crystal & symmetry & theory & result \\
\hline
Sr2ThHfO6 & R3 & PBE0 & mean atomic volume 15.5 Å3/atom \\
Bi2O2Se & #164 & HSE06 & computed minimum direct energy gap 2.60 eV \\
RbLiSiF6 & P312 & HSE06 & computed VBM–CBM gap 9.31 eV \\
I3MgNa & #148 & r²SCAN, harmonic & softest optical mode frequency at the Γ point (r2SCAN, negative for an unstable mode) 45 cm⁻¹; highest q = 0 phonon frequency from the analytic part of the r2SCAN dynamical matrix 231 cm⁻¹; lowest cell-doubling phonon frequency (r2SCAN, negative if imaginary) 27 cm⁻¹; softest unstable phonon frequency calculated with the r2SCAN functional (negative, or 0 if there is none) 0 cm⁻¹; highest phonon frequency calculated with r2SCAN 254 cm⁻¹; centre of gravity of the r²SCAN vibrational density of states 102 cm⁻¹ \\
CoCuF6 & #150 & r2SCAN & volumetric mass density 4.65 g/cc; energy relative to competing phases 35 meV per atom; cohesive energy (E_coh) 3.62 eV atom⁻¹ \\
CdPtSc & #63 & r2SCAN & volumetric mass density 10.34 g/cc; cohesive energy (E_coh) 4.48 eV atom⁻¹; DOS at E_F 0.59 per eV per atom \\
PtSeS & P3m1 & HSE06 & computed minimum direct energy gap 1.57 eV \\
CuGa4NiS8 & #1 & r2SCAN & largest site-resolved magnetic moment 1.40 μ_B; net magnetization 0.00 T; E(lowest non-FM order) − E(FM) -17.1 meV per magnetic atom \\
Lu2GaAlO6 & P21/c & r²SCAN+U, at the excited state's structure & depth of the Eu²⁺ 5d level below the conduction band minimum -0.20 eV \\
BiCl6Rh & #148 & r²SCAN+rVV10 & modulus of rigidity 21 GPa; Young's modulus (Y) 54 GPa \\
Gd3NiRh2Sn3 & #189 & r2SCAN & net spin moment 2.39 μB per atom \\
La2WH6 & Fm-3m & r²SCANh & computed minimum direct energy gap 1.30 eV; volumetric mass density 7.03 g/cc \\